At the transition-state theory on optB88-vdW//r2SCAN+rVV10 level, the reaction O-H* + Si3H8 → O-SiH2(SiH3)* + SiH4 on methylated amorphous SiO2 (a model of SiOCH), with 2.8 Si-CH3 and 1.4 OH per nm² (1.45 nm² cell, gas at 10 Pa) (remark: r2SCAN+rVV10 missed its lab check on sticking probabilities; one patch of a glass that a learned potential made; the slab may have a lower form; with estimated vibrations) shows a log10 of the rate constant of the reaction from the adsorbed state in s⁻¹ (250 °C) of -4.6.
According to ωB97M-V//ωB97X-D3(BJ), the gas-phase dissociative ionization e⁻ + Zn(SiMe3)2 → Zn(SiMe3)⁺ + SiMe3 + 2 e⁻ (remark: not checked against measurements) has a thermochemical threshold energy at 0 K of 8.64 eV.
At the HSE06 (partly with r2SCAN force constants) + T-matrix and Boltzmann transport level, a vacant As lattice site in cubic BAs (defects of charge +1 at 1 × 10²⁰ cm⁻³, no scattering by free electrons or holes) (remark: the same calculation in r2SCAN missed its lab check on dopants that give free carriers; from a small supercell, whose images affect the defect strongly; a lower structure may have been missed; this charge state may not be the stable one) shows a lattice thermal conductivity at 300 K (free paths limited by boundaries to 20 nm) of 15.5 W/(m K), a lattice thermal conductivity at 300 K (free paths limited by boundaries to 100 nm) of 31.7 W/(m K) and a lattice thermal conductivity at 300 K (free paths limited by boundaries to 1000 nm) of 50.7 W/(m K).
According to ωB97X-D3(BJ), the gas-phase reaction Si(CH3)3(N(CH3)2) + Si(OH)(OSiH3)3 → Si(OH)(CH3)3 + Si(OSiH3)3(N(CH3)2) (second reactant: a molecular model of a lone silanol; surface modeled: silica) has a reaction entropy at 298 K and 1 bar of -6.2 J/(mol K) and a zero-point contribution to the reaction enthalpy of 0.1 kJ/mol.
According to ωB97X-D3(BJ), gaseous MoBr2(CO)4 (name: dibromotetracarbonylmolybdenum) has a Mo-Br distance (center to ligand) of 2.495 Å, a Mo-C distance (center to ligand) of 2.109 Å, a Br-Mo-Br angle of 180 degrees, a Br-Mo-C angle of 90 degrees, a smallest C-Mo-C angle of 90 degrees and a largest C-Mo-C angle of 180 degrees.
According to RPBE on r2SCAN geometries, amorphous Ti42C17N41 with one added Cu atom (atom relaxed after insertion at the largest voids, unweighted mean over sites) (remark: the same calculation in r2SCAN missed its lab check; a learned potential made the glass; single hops understate the barrier to diffusion) has a barrier of the easiest single hop of 0.76 eV and a solution energy at the easiest hop's saddle (against bulk Cu) of 1.58 eV.
According to HSE06 on r2SCAN geometries, an O atom (bonded to 2 In and 1 Zn; 3.23 Å from the defect) at an O vacancy (charge 0; the missing O was bonded to 2 In and 2 Zn; nearest metals Zn at 1.6 Å, Zn at 1.8 Å, In at 1.9 Å, In at 2.8 Å and Zn at 2.9 Å) in indium zinc oxide (amorphous, 1 In per 3 Zn) (remark: such values missed their lab check; a learned potential made the glass) has a quadrupole coupling C_Q of ¹⁷O of -3.30 MHz.
According to r2SCAN-D4//ωB97X-D3(BJ), formation of rearranged CHF2O⁺ from CHF2OCH3 by electron impact in the gas phase (other products: CH3 + 2e⁻) (parent molecule: difluoromethyl methyl ether) has a thermochemical threshold energy at 0 K of 10.97 eV.
According to harmonic transition-state theory on RPBE//rev-vdW-DF2, the reaction AlH(N(CH3)2)2* → AlH(N(CH3)2)* + N(CH3)2* on Al/Sc-terminated Al3Sc(111) has a log10 of the forward rate constant in s⁻¹ (200 °C) of 5.3, a log10 of the forward rate constant in s⁻¹ (300 °C) of 6.7, a log10 of the forward rate constant in s⁻¹ (400 °C) of 7.7, a log10 of the backward rate constant in s⁻¹ (300 °C, per site at unit coverages) of 9.6 and a log10 of the reaction probability per collision from the gas (300 °C) of -4.0.
According to r2SCAN-D4//ωB97X-D3(BJ), dissociative electron attachment to gas-phase Pt(CO)2(PH3) producing Pt(CO)2⁻ and PH3 (remark: not checked against measurements) has a thermochemical threshold energy at 0 K of -0.15 eV.
According to HISS + one-dimensional multiphonon theory with HSE06 coupling, Au_i in β-Si3N4 (space group P6_3/m, no. 176) (spin state with total moment 1 μB for defect charge -2 and 0 μB for defect charge -3) (remark: one charge is never the lowest (negative U); the repulsion is overstated; depends on where the coupling is taken; such values missed their lab check badly, and real capture can be far faster) has a direct multiphonon capture cross-section at 300 K (electron capture at charge -2) of 9.6e-20 cm².
At the harmonic transition-state theory on r2SCAN+rVV10//rev-vdW-DF2 level, the reaction Al(CH3)3I* → Al(CH3)3* + I* on Mo(111) (remark: the same calculation in rev-vdW-DF2 missed its lab check on barriers) shows a log10 of the forward rate constant in s⁻¹ (200 °C) of 9.8, a log10 of the forward rate constant in s⁻¹ (300 °C) of 10.2, a log10 of the forward rate constant in s⁻¹ (400 °C) of 10.5 and a log10 of the backward rate constant in s⁻¹ (300 °C, per site at unit coverages) of -10.0.
According to RPBE + harmonic transition-state theory on rescaled r2SCAN geometries and vibrations, N_i migration in Hf (space group P6_3/mmc, no. 194) (slowest diffusion direction, almost isotropic) (remark: the same calculation in r2SCAN missed its lab check on diffusivities) has a log10 of the diffusivity in m²/s (100 °C) of -39.7, a log10 of the diffusivity in m²/s (400 °C) of -24.7, a log10 of the diffusivity in m²/s (800 °C) of -17.7, an activation energy of diffusion (Arrhenius slope at 400 °C) of 2.49 eV and a log10 of the diffusion prefactor D0 in m²/s (400 °C) of -6.1.
According to ωB97M-V//ωB97X-D3(BJ), the dissociative attachment process e + GeCl3Br → Cl⁻ + GeCl2Br in the gas phase (remark: not checked against measurements) has a thermochemical threshold energy at 0 K of 0.14 eV.
At the HSE06 ΔSCF on r2SCAN geometries level, the metal atom (of those within 4 Å) whose 1s level changes most at interstitial H (charge +1) in amorphous InGaZnO_x (In/Ga/Zn molar ratio 4/1/1) (remark: not checked against measurements; a learned potential made the glass; without the cell's charged background, about 0.2 eV higher per unit of positive charge; some sites aren't minima in HSE06; some sites include a lasting rearrangement of the glass) shows a core-level In 3d binding-energy shift (relative to its element's mean in the defect-free film, mean over 13 sites where that is In) of 0.14 eV, a core-level In 3d binding-energy shift (relative to its element's mean in the defect-free film, lowest of 13 sites where that is In) of -0.40 eV, a core-level In 3d binding-energy shift (relative to its element's mean in the defect-free film, highest of 13 sites where that is In) of 0.54 eV, a core-level In 3d binding-energy shift (relative to its element's mean in the defect-free film, mean over the 6 sites where it's bonded to 5 O) of 0.15 eV and a core-level In 3d binding-energy shift (relative to its element's mean in the defect-free film, mean over the 7 sites where it's bonded to 6 O) of 0.14 eV.
According to PBEsol on HSE06 geometries, an O vacancy (charge 0; 4.8 Å into the amorphous Si4O5N2 from the interface; nearest its centre are Si at 1.4 Å, Si at 1.4 Å and O at 2.4 Å) in a stack of Si4O5N2 layer on the (001) surface of silicon (remark: atoms' shifts narrowly missed their lab check; one small model of the interface) has an initial-state Si 2p binding-energy shift caused by the defect (mean over 2 atoms 3.5 Å from the defect's centre) of 0.04 eV.
At the ωB97M-V//ωB97X-D3(BJ) level, dissociative ionization of gaseous MgBr(OH) to MgBr⁺ + OH + 2e⁻ by electron impact (remark: not checked against measurements) shows a thermochemical threshold energy at 0 K of 12.17 eV.
According to RPBE on r2SCAN+rVV10 geometries, a lone Ti atom on free-standing graphene with a six-atom hole made by deleting a single ring (remark: the same calculation in r2SCAN+rVV10 missed its lab check) has a binding energy (at its deepest site, against the free atom, positive if bound) of 8.56 eV and an energy relative to an adatom on the pristine sheet (at its deepest site) of -7.43 eV.
At the PBEsol level, hcp Ru (11-23)[1-100] symmetric tilt grain boundary containing N (0.83 nm² per solute atom) (remark: only its sign in r2SCAN was checked against measurements) shows a Rice-Wang change in the work of separation per solute atom (negative if embrittling) (solute at its most stable site on either fracture surface) of -1.35 eV.
According to rev-vdW-DF2 on r2SCAN+rVV10 geometries, one HF molecule in organosilicate glass (SiCOH) with CH3/Si = 1 (Si22C22O33H66 model) (energetically preferred site in one glass model, centered 2 Å from the nearest atom of the unperturbed network, closest approach H–O at 1.60 Å) (remark: not checked against measurements; the glass is a bond-switching model) has a solution energy (from the free gas, negative if bound) of -0.50 eV.
According to scalar-relativistic r2SCAN, an isolated pair of neutral O and Ga atoms (lowest electronic state found, the interaction energy over the bare nuclei's repulsion) (remark: not checked against measurements) has a screening function (0.4 Å apart) of 0.107, a screening function (0.45 Å apart) of 0.0845, a screening function (0.5 Å apart) of 0.0675, a screening function (0.6 Å apart) of 0.0447, a screening function (0.7 Å apart) of 0.0306 and a screening function (0.8 Å apart) of 0.0211.
According to PBEsol, Cu_Al in β-NiAl (remark: not checked against measurements) has an isotropic principal value of the elastic dipole (positive if it expands the crystal) of -2.2 eV.
According to HSE06, the (B_Si–Fe_i) defect complex in Si (lowest-energy configuration for each charge state) has a relaxation volume (charge 0) of -12.1 Å³, a slope of the formation energy with tensile biaxial strain in the (001) plane (charge 0) of 93 meV/%, a slope of the formation energy with tensile strain under uniaxial stress along [110] (charge 0, minimum over orientations) of 37 meV/% and a slope of the formation energy with tensile strain under uniaxial stress along [110] (charge 0, maximum over orientations) of 50 meV/%.
According to r²SCAN, an O atom (bonded to 3 Ga; 2.65 Å from the defect) at interstitial H (charge +1; as a hydroxyl; nearest metals Ga at 2.3 Å, Ga at 2.3 Å, Ga at 2.5 Å, Ga at 2.9 Å and In at 3.2 Å) in indium gallium oxide (amorphous, 1 In per 1 Ga) (remark: not checked against measurements; a learned potential made the glass; without the cell's charged background, about 0.2 eV higher per unit of positive charge; with the core hole its sign may differ) has an initial-state O 1s binding-energy shift (relative to its element's mean in the defect-free film) of -0.04 eV and an initial-state O 1s binding-energy shift (relative to the same atom without the defect) of 0.20 eV.
At the harmonic transition-state theory on optB88-vdW//rev-vdW-DF2 level, the reaction Ti(N(CH3)2)4* → Ti(CH3NCH2)(N(CH3)2)3* + H* on Al-terminated γ-TiAl(110) (remark: the same calculation in rev-vdW-DF2 missed its lab check on barriers; DFT didn't follow the whole path) shows a log10 of the forward rate constant in s⁻¹ (200 °C) of 1.3, a log10 of the forward rate constant in s⁻¹ (300 °C) of 3.3, a log10 of the forward rate constant in s⁻¹ (400 °C) of 4.8, a log10 of the backward rate constant in s⁻¹ (300 °C, per site at unit coverages) of 1.4 and a log10 of the reaction probability per collision from the gas (300 °C) of -4.8.
According to PBEsol + non-self-consistent spin-orbit coupling on rescaled r2SCAN geometries, a freestanding 0.69-nm-thick (100)-oriented thin film of NbAs (space group I4_1md, no. 109) (thickness: 4 atomic layers, top-side adsorbate: ordered H at 2.4 atoms/nm², temperature: 300 K, transport direction: [010]) (remark: not checked against measurements; a slightly lower magnetic state may exist) has a ballistic conductance per width (Fermi level shifted by -0.2 eV) of 3.08 G₀/nm, a ballistic conductance per width (Fermi level shifted by -0.1 eV) of 3.12 G₀/nm, a ballistic conductance per width (Fermi level shifted by +0.1 eV) of 3.42 G₀/nm and a ballistic conductance per width (Fermi level shifted by +0.2 eV) of 2.53 G₀/nm.
According to r2SCAN+rVV10, wurtzite AlN with Ca on 16.7% of the cation sites and Si on 16.7% of the cation sites ((0001) film at -1% biaxial strain, one quasi-random Al32Ca8Si8N48 cell, single domain) (remark: not checked against measurements) has an elastic constant C11 of 327 GPa, an elastic constant C12 of 140 GPa, an elastic constant C13 of 103 GPa, an elastic constant C33 of 312 GPa and an elastic constant C44 of 88 GPa.
According to HSE06, the (As_Ge–H_i) defect complex in rutile GeO2 (space group P4_2/mnm, no. 136) (lowest-energy configuration for each charge state) (remark: the pair may not be bound; not checked against measurements) has a transition level above the valence band top at a hydrostatic volume change of -1.5% (+2/0) of 3.168 eV, a transition level above the valence band top at a hydrostatic volume change of +1.5% (+2/0) of 2.951 eV, a transition level above the valence band top at -2% biaxial strain in the (001) plane (+2/0) of 3.223 eV, a transition level above the valence band top at +2% biaxial strain in the (001) plane (+2/0) of 2.975 eV, a transition level above the valence band top at -1% strain under uniaxial stress along [100] in the most favourable orientation (+2/0) of 3.083 eV and a transition level above the valence band top at +1% strain under uniaxial stress along [100] in the most favourable orientation (+2/0) of 3.048 eV.
According to harmonic transition-state theory on r2SCAN+rVV10//rev-vdW-DF2, (CH3)3CN* dissociation to CH3C(CH2)(CH3)N* and H* on Mo/Si-terminated t-MoSi2(110) (remark: the same calculation in rev-vdW-DF2 missed its lab check on barriers) has a log10 of the forward rate constant in s⁻¹ (200 °C) of 0.7, a log10 of the forward rate constant in s⁻¹ (300 °C) of 2.7, a log10 of the forward rate constant in s⁻¹ (400 °C) of 4.1 and a log10 of the backward rate constant in s⁻¹ (300 °C, per site at unit coverages) of 7.1.
According to r²SCAN, the O atom (of those within 4 Å) whose 1s level changes most at interstitial H (charge -1) in amorphous In2O3 (remark: such values missed their lab check; a learned potential made the glass; some sites include a lasting rearrangement of the glass; most sites probably have a lower form) has a size of the quadrupole coupling C_Q of ¹⁷O (mean over 16 sites) of 3.23 MHz, a size of the quadrupole coupling C_Q of ¹⁷O (lowest of 16 sites) of 1.53 MHz, a size of the quadrupole coupling C_Q of ¹⁷O (highest of 16 sites) of 4.80 MHz, a scatter (1σ) of the size of the quadrupole coupling C_Q of ¹⁷O (over 16 sites) of 1.12 MHz, a size of the quadrupole coupling C_Q of ¹⁷O (mean over the 6 sites where it's bonded to 3 In) of 4.43 MHz and a size of the quadrupole coupling C_Q of ¹⁷O (mean over the 10 sites where it's bonded to 4 In) of 2.51 MHz.
At the PBE0-D3(BJ)//ωB97X-D3(BJ) level, gaseous IrF2Cl⁺ (quartet, cation of: chlorodifluoroiridium) (remark: a ground state's spin is unsure) shows an electronic energy of the doublet relative to the quartet of 0.12 eV.
At the LAK on r2SCAN geometries level, an In atom (with a share of the trapped electrons; neighbours O at 2.11, 2.12 and 2.21 Å; nearest metal Zn at 2.64 Å; 1.87 Å from the defect) at an O vacancy (charge 0; the missing O was bonded to 2 In and 1 Zn; nearest metals Zn at 1.6 Å, In at 1.9 Å, In at 2.5 Å, Ga at 3.0 Å and Ga at 3.5 Å) in low-density a-InGaZnO4 (ρ = 4.75 g/cm³) (remark: such values missed their lab check, which had only other elements; a learned potential made the glass) shows a quadrupole coupling C_Q of ¹¹⁵In of -248 MHz and a field-gradient asymmetry η of 0.25.